{"formula": "an SnS-type monolayer of GeSe", "case": "at +4% biaxial strain, in a form with the cell's two metals shifted opposite ways, on the polar form's lattice", "xc": "PBEsol", "remark": "not checked against measurements", "total energy with respect to the polar structure [meV per 4-atom cell]": 88.20}
{"formula": "1L-GeS in the SnS-type phase", "case": "non-polar counterpart constrained to the polar unit cell, with -2% strain applied biaxially", "xc": "r2SCAN", "remark": "not checked against measurements; the gap closes away from the polar form, so it's sensitive to the k-mesh", "total energy with respect to the polar structure [meV per 4-atom cell]": 913.40}